Q: What does r2SCAN give for the Ti–vacancy pair moving on the Cd sublattice in CdTe (neutral charge state)?
A: The E_m (3D) is 1.28 eV and the peak energy of the highest guest-atom jump is 1.28 eV.

Q: What does r2SCAN give for a (100) slab of Th2FeB10 (Pbam, #55) (B termination above Fe and, on the other side, B termination above B and ThB2)?
A: The averaged surface energy E_surf is 2.71 J m-2 and the average tensile surface stress (τ_11 + τ_22)/2 is 2.0 N/m.

Q: What does r2SCAN with HSE06 band edges give for the point defect Vac_{Hg} in HgRh2Se4 (Fd-3m, #227) (remark: further charges may be stable)?
A: The trap level E_t − E_v (-/2-) is 0.60 eV and the trap depth E_c − E_t (-/2-) is 0.35 eV.

Task: estimate the r2SCAN+rVV10 result for a (010) slab of Zn3Te2Se (Cc, #9) (Zn2TeSe termination above Zn).
Answer: direction-averaged surface stress (tensile positive) 0.2 N/m